Simulation summary

PET-OMat-S (machine-learned potential) gives Cs2NaAlBr6 (space group Fm-3m) a wavenumber of the lowest-lying optical phonon at the Brillouin zone centre (negative if imaginary) of 21.41 cm^-1.